First-principles data

With MACE-MPA-0 (machine-learned potential), we obtain for the (11-20) surface of CdZnSSe (R3m) (8.2 Å film) a surface energy σ of 0.20 J/m².
Calculations on the (11-20) surface of TaNbC2 (P-6m2) (9.2 Å film) with PBE yield a surface energy σ of 2.43 J/m².
Calculations on the (111) surface plane of In3La (Pm-3m) (10.8 Å film) with PBE (remark: doubtful: it includes the strain energy of another functional's geometry) yield a surface energy σ of 0.69 J/m².
Calculations on the (110) surface of half-Heusler HfNiSn (F-43m) (6.5 Å film) with r2SCAN yield a surface energy σ of 2.10 J/m².
With r2SCAN, we obtain for the (0001) surface plane of A-gadolinium oxide (17.3 Å film) (remark: doubtful: it includes the strain energy of another functional's geometry) a surface energy σ of 0.81 J/m².
Calculations on the (10-10) surface plane of dhcp potassium (P6_3/mmc) (8.2 Å film) with PBE yield a surface energy σ of 0.12 J/m². In the lab, K (bcc, Im-3m) shows a mean surface energy of 0.149 J/m².
With SevenNet-l3i5 (machine-learned potential), we obtain for the (110) surface plane of PtVSi (F-43m) (8.2 Å film) a surface energy σ of 1.40 J/m².
Calculations on the (010) surface plane of Li4GeSiS6 (Cm) (11.8 Å film) with PBE+D3 (remark: doubtful: it includes the strain energy of another functional's geometry) yield a surface energy σ of 0.41 J/m².